Computed values

Compound; Case; Method; Remark; Activation barrier from the adsorbed reactant [eV]; Reverse activation barrier from the separately adsorbed products [eV]; Energy of the transition state less that on the clean surface, both relative to the gas [eV]
HCOOH* dissociation to HCOO* + H* on O/Ru(101̄5) with 8.9 O atoms/nm²; periodic surface cell of 1.35 square nanometres; optB88-vdW//rev-vdW-DF2; "the same calculation in rev-vdW-DF2 missed its lab check on clean surfaces' barriers; the layer rearranges into a higher form than its reference, and a lower one may exist; the search may have missed a lower arrangement of the layer"; 0.93; 1.10; 0.74